Simulation summary

| compound | case | functional | remark | Ns↑ − Ns↓ in the atom's PAW sphere [electrons] | p-electron spin moment of the atom within its PAW sphere [electrons] | d component of the site-projected spin magnetisation (PAW sphere) [electrons] |
|---|---|---|---|---|---|---|
| amorphous phase of InGaZnO4 (3 K/ps quench) | In atom (neighbours O at 2.09, 2.20, 2.25, 2.28 and 2.28 Å; nearest metal Ga at 3.07 Å; 2.06 Å from the defect) with the most spin in its sphere at an O vacancy (charge +1; the missing O was bonded to 3 In and 1 Zn; nearest metals In at 2.1 Å, Zn at 2.2 Å, In at 2.6 Å, In at 3.1 Å and In at 3.3 Å) | r2SCAN | a learned potential made the glass; it may ionize in a larger cell; this form is never the stable one in HSE06 | 0.083 | 0.033 | 0.002 |